Calculated properties

formula & case & functional & remark & reaction energy from separated reactants to separated products [eV] \\
\hline
As_2O≡Ga• centre near the interface of Al2O3 on cation-terminated In0.5Ga0.5As(001) & 0.5 Å into the In0.5Ga0.5As from interface 1, the upper cation-terminated (001) face of In0.5Ga0.5As against Al2O3, total charge 0, reaction: Ga• + H2 → Ga-H + H & DFT-r2SCAN & one path at one site in one model; not checked against measurements & 1.56 \\
Si₂Ge≡Si• centre near the interface of SiO2 on Si0.5Ge0.5(001) pseudomorphically strained to Si & 0.8 Å into the Si0.5Ge0.5 from interface 2, total charge 0, reaction: Si• + HF → Si-F + H & DFT-HSE06 & one path at one site in one model; the bonds that change differ from those named; not checked against measurements & 0.44 \\
an N dangling bond (backed by two Si) near the interface of Si3N4 on the polar faces of GaN & 5.5 Å into the amorphous Si3N4 from interface 1, the Ga face, (0001), of GaN against Si3N4, total charge 0, reaction: N• + H2 → N-H + H & DFT-r2SCAN & one path at one site in one model; not checked against measurements & 0.03 \\
a Si dangling bond (backed by three N) near the interface of Si3N4 on the polar faces of Al0.25Ga0.75N & 1.0 Å into the amorphous Si3N4 from interface 2, the N face, (000-1), of Al0.25Ga0.75N against Si3N4, total charge 0, reaction: Si• + HF → Si-F + H & LC-ωPBE & one path at one site in one model; not checked against measurements & -0.82 \\
a Si dangling bond (backed by two Si and one O) near the interface of SiO2 on Si(001) under 1.5% biaxial tension & 0.7 Å into the Si from interface 2, total charge 0, reaction: Si• + H2 → Si-H + H & DFT-r2SCAN & one path at one site in one model; the same calculation in HSE06 missed its lab check & 1.27 \\
SiO2/Si0.75Ge0.25(110) strained to Si & Si dangling bond (backed by three Si, a centre of the Pb family) near the interface, 0.7 Å into the Si0.75Ge0.25 from interface 2, total charge 0, reaction: Si• + H2 → Si-H + H & LC-ωPBE & one path at one site in one model; the same calculation in HSE06 missed its lab check & 1.03 \\
a C dangling bond (backed by three Si, a C adatom over a second-layer C) near the interface of SiO2 on the polar faces of 4H-SiC (model 2) & 0.5 Å into the amorphous SiO2 from interface 1, the Si face, (0001), of 4H-SiC against SiO2, total charge 0, reaction: C• + H2 → C-H + H & DFT-HSE06 & one path at one site in one model; this method missed its lab check & -0.15 \\
a Si dangling bond (backed by two Si and one O) near the interface of Al2O3/SiO2 on Si(001) & 0.5 Å into the Si from interface 1, the upper (001) face of Si against SiO2, total charge 0, reaction: Si• + H2 → Si-H + H & r2SCAN+rVV10 & one path at one site in one model; the same calculation in HSE06 missed its lab check & 0.99 \\